compound & symmetry & method & electronic part of the relative permittivity at the r²SCAN level \\
\hline
CaPdO₃ & Cmcm & r2SCAN & 8.13 \\
Cu2ZnHfTe4 & P-42m & r2SCAN & 8.00 \\
CdInGaGeN₄ & Pc & r2SCAN & 6.39 \\
BaTe₃O₈ & P4₂/m & r2SCAN & 4.69 \\
PtSe₂ (platinum(IV) selenide) & R3̄m & r2SCAN & 11.80 \\
GaVO₄ (gallium orthovanadate) & I4̄ & r2SCAN & 2.80 \\
IrAsS & R3m & r2SCAN & 14.35 \\
ZnTiN₂ (zinc titanium nitride) & P3m1 & r2SCAN & 10.74 \\
Li3Zr2TiRh3Sn2Ge & I-4m2 & r2SCAN & 17.70 \\
NH₄In₄IBr₄ & Cm & r2SCAN & 6.03 \\
BaSrScGaO₅ & Cc & r2SCAN & 3.80 \\
Al₂Ti₂SnSi₂O₁₃ & P312 & r2SCAN & 3.59 \\
LiZnSiB₆ & Cmce & r2SCAN & 9.54 \\
Cd₂PCl & I4̄2d & r2SCAN & 5.63 \\
LiMg₂AlS₄ & I4̄ & r2SCAN & 3.87 \\
ScAlO3 perovskite & Pnma & r2SCAN & 4.11 \\